DFT results

DFT (PBEsol) run on NbTa3C4 [Pmmm], neutral carbon monovacancy (VC) (site 2 of 3), 32-atom cell, from the pure elements finished: formation energy E_f = 0.5 eV
DFT (PBEsol) run on SnSrP(100) surface [P4/nmm], 10.8 Å film finished: average nearest-neighbour interatomic distance = 2.632 Å, slab thickness d between the centres of the outermost atoms = 8.610 Å, smallest interatomic separation = 2.411 Å
PET-OMat-S (machine-learned potential) run on Nb4C3 [R-3m], neutral N interstitial, 28-atom cell, Nb-rich finished: formation energy E_f = -2.2 eV
PBE+D3(BJ) run on In3GaTe2Se2 [P3m1] finished: unit cell dimension a = 4.113 Å, c-axis lattice parameter = 16.95 Å
DFT-LDA run on Pb3S2Se(010) surface [Immm], 6.0 Å film finished: electron affinity (EA) = 3.3 eV
DFT-LDA run on TiHf3C4 [R-3m] finished: DOS near EF (about ±0.4 eV) = 0.161 states/eV per atom
HSE06 hybrid DFT run on Al2NP(11-20) surface [R3m], 7.0 Å film finished: calculated direct gap Eg,dir = 2.197 eV
SevenNet-0 (machine-learned potential) run on SiPb(10-10) surface [P6_3mc], 3.8 Å film finished: surface energy σ = 0.4 J m-2